DFT results

Compound & System & Method & Remark & Log10 of the uptake rate on TiN(100) over that on SiO2 (150 °C) & Log10 of the uptake rate on TiN(100) over that on SiO2 (250 °C) \\
\hline
bare TiN(100) versus amorphous SiO2 with 4.1 OH per nm² & initial uptake of W(CO)6 after the inhibitor butanethiol (100 Pa; a layer with a one-molecule gap in each cell wherever it stays), precursor at 10 Pa & transition-state theory on r²SCAN+rVV10 (no better than guessing on published processes) & this method missed its lab check on sticking probabilities; first steps on ideal surfaces, not a film's selectivity; one patch of a glass that a learned potential made; the slab has a lower form; this approach missed its lab check on selectivity; uptake on TiN(100) may be too high & -22.0 & -18.2 \\